{"formula": "Sr2RuGa", "sg": "#160", "case": "under biaxial strain of +1.5% in the (0001) plane", "xc": "r2SCAN+rVV10", "calculated band gap [eV]": 0.0}
{"formula": "Sr2ZnSe2F2", "sg": "#115", "xc": "evGW@r2SCAN", "calculated band gap [eV]": 4.2}
{"formula": "Ba2Al4Si3Sn", "sg": "#115", "xc": "HISS+SOC", "calculated band gap [eV]": 0.0}
{"formula": "Sc4As3Se", "sg": "#221", "xc": "HSE06", "calculated band gap [eV]": 0.0}